First-principles data

Task: estimate the DD-PBE0 on HSE06 geometries result for substitutional Sr on the Ga site (Sr_Ga) in gallium nitride (charge 0, spin 1/2, about Cs symmetry, nucleus: Ga with 4 N at 1.93 to 1.95 Å, 3.29 Å from the atom with the most spin) (remark: the isotropic part lacks core polarization).
Answer: A_iso(⁶⁹Ga) -7.28 MHz and dipolar hyperfine coupling T(⁶⁹Ga) (A∥ = A_iso + 2T) 0.55 MHz

Q: What does HSE06 give for Fe on Ga's site next to Li on Ga's site in β-Ga2O3 (space group C2/m) (charge 0, spin 5/2, on the Ga site with 4 O at a mean 1.84 Å and the Ga site with 6 O at a mean 2.00 Å, about C1 symmetry, nucleus: Ga with 6 O at 1.92 to 2.09 Å, 5.61 Å from the atom with the most spin) (remark: the isotropic part lacks core polarization)?
A: The A_iso(⁶⁹Ga) is -12.4 MHz and the dipolar hyperfine coupling T(⁶⁹Ga) (A∥ = A_iso + 2T) is -0.17 MHz.